DFT results

Compound & Symmetry & Functional & CB to CB+1 separation ΔE at the CBM k-point [eV] & Minimum VB1–VB2 splitting over states near the VBM [eV] & Lowest hole effective mass in any crystal direction [m0] & Highest hole effective mass in any crystal direction [m0] & Energy separation between the VBM and the opposite-spin valence band edge [eV] & Energy separation between the highest and second-highest valence bands at the VBM k-point [eV] \\
\hline
F8In2Zn3 & C2/m & r2SCAN+rVV10 & 1.18 & 1.15 & 1.19 & 5.84 & 0.00 & 1.81 \\
PbS4Sr3 & I4/mmm & r2SCAN+rVV10 & 0.30 & 1.13 & 0.19 & 20.51 & 0.00 & 1.22 \\